{"formula": "Fe2Se3O12", "sg": "P21/c", "xc": "DFT-PBEsol", "remark": "not the ground state", "formation energy [eV per atom]": -0.79}
{"formula": "CdK2S4Si", "sg": "I-42m, No. 121", "xc": "DFT-PBEsol", "formation energy [eV per atom]": -0.87}
{"formula": "Co7Cu", "sg": "P-6m2, No. 187", "xc": "BEEF-vdW", "remark": "doubtful: it includes the strain energy of another functional's geometry", "formation energy [eV per atom]": 0.06}
{"formula": "Co4FeHf", "sg": "F-43m, No. 216", "xc": "DFT-PBEsol", "formation energy [eV per atom]": -0.20}
{"formula": "O6OsRhSr2", "sg": "R-3, No. 148", "xc": "hybrid DFT (HSE06)", "remark": "doubtful: it includes the strain energy of another functional's geometry", "formation energy [eV per atom]": -1.84}
{"formula": "Br3Cs2Tl", "sg": "Immm, No. 71", "xc": "vdW-DF2", "formation energy [eV per atom]": -1.94}
{"formula": "MnSn2TiY", "sg": "I-4m2, No. 119", "xc": "DFT (LDA)", "remark": "doubtful: it includes the strain energy of another functional's geometry", "formation energy [eV per atom]": -0.28}
{"formula": "AlCoCu", "sg": "Imma, No. 74", "xc": "DFT-PBEsol", "formation energy [eV per atom]": -0.09}
{"formula": "BaO6PbTa2", "sg": "P4/mmm, No. 123", "xc": "DFT-PBEsol", "formation energy [eV per atom]": -2.57}
{"formula": "silver zinc tin sulfide (Ag2ZnSnS4)", "sg": "Ama2, No. 40", "xc": "DFT (r2SCAN)", "formation energy [eV per atom]": -0.47}
{"formula": "In5P4Sb", "sg": "R3m", "xc": "PET-OMat-S (machine-learned potential)", "formation energy [eV per atom]": -0.17}
{"formula": "PbZnSn2SeS3", "sg": "Cm", "xc": "DFT (LDA)", "remark": "doubtful: it includes the strain energy of another functional's geometry", "formation energy [eV per atom]": -0.50}
{"formula": "Al4Ba2CuIr", "sg": "Amm2, No. 38", "xc": "DFT (LDA)", "remark": "doubtful: it includes the strain energy of another functional's geometry", "formation energy [eV per atom]": -0.44}
{"formula": "AuIn2Mg3", "sg": "P4/mmm, No. 123", "xc": "MACE-MPA-0 (machine-learned potential)", "formation energy [eV per atom]": -0.27}
{"formula": "Cl2O2Sn2Zn", "sg": "C2/m, No. 12", "xc": "DFT (r2SCAN)", "formation energy [eV per atom]": -1.39}
{"formula": "CCl3F3Pb", "sg": "C2/m, No. 12", "xc": "DFT (LDA)", "remark": "doubtful: it includes the strain energy of another functional's geometry", "formation energy [eV per atom]": -1.14}